Computed values

| Formula | Case | Theory | Remark | Tungsten 4f7/2 electron binding energy below the Fermi level after calibration against a single experimental peak [eV] | XPS chemical shift of W 4f7/2 from the substrate component [eV] | W 4f7/2 CLS in the initial-state approximation, relative to the substrate peak [eV] | Screening component of the substrate-referenced tungsten 4f7/2 binding-energy shift [eV] |
|---|---|---|---|---|---|---|---|
| pristine W(110) | surface W atom (bonded to 10 W, and to O of the adsorbate; 0.1 Å above the adsorbate-free surface's top heavy atom; one of 2 alike) beside intact adsorbed tricarbonyl(2,3-dimethylbutadiene)ruthenium, areal coverage of 0.88 per square nanometer | r²SCAN ΔSCF on r²SCAN+rVV10 geometries | its lab check passed, but had no case like this; at best metastable, as a reacted form is lower | 31.35 | -0.04 | 0.14 | -0.18 |